{"formula": "VCrPt2", "sg": "P4/mmm", "xc": "r2SCAN meta-GGA", "mean interband ε2 from 800 to 2500 nm": 33}
{"formula": "RhTi6S12", "sg": "C2/m", "xc": "r2SCAN meta-GGA", "mean interband ε2 from 800 to 2500 nm": 15}